Crystal, Case, Functional, Remark, "E_B(Ir 4f7/2) (E_F = 0, calibrated to one experimental line) [eV]", Binding energy offset of the iridium 4f7/2 photoemission peak from the substrate's own peak [eV]
"Ir(111), with a quarter layer of O in fcc hollows (2×2)", "surface Ir atom (bonded to O and 9 Ir, and to C of the adsorbate; 1.0 Å below the adsorbate-free surface's top heavy atom) beside the adsorbed product of the step Pt(MeCp)Me3 → C9H15Pt* + H* (Pt(MeCp)Me3 dissociates at a C-H bond of the ring's methyl), coverage 0.98 per nm²", RPBE ΔSCF on r2SCAN+rVV10 geometries, "its lab check passed, but had no case like this; the product may have lower forms", 60.86, 0.05